First-principles data

When the (110) surface of Cs2Ni3S4 (Fmmm) (5.0 Å film) is calculated with PET-OMat-S (machine-learned potential), the surface energy σ is 0.57 J/m².
We ran GAM on a Cl substitutional on O (ClO) in cubic antiperovskite Ba3SnO (1 in 8) (remark: doubtful: it includes the strain energy of another functional's geometry) and found that its energy of substitution is 1.34 eV.
When the neutral P vacancy (VP) in Cs2Al2P2O9 (P-1) (45-atom cell) is calculated with HISS, the calculated occupied-unoccupied gap is 3.565 eV, the total spin magnetic moment of the cell is 1 μ_B and the largest single-site spin moment (m_max) is 0.732 μ_B.
When Au8CuGe2 (C2/m) is calculated with HSE06 hybrid DFT, the D(E) averaged from about 0.4 eV below to about 0.4 eV above EF is 0.252 states/eV per atom.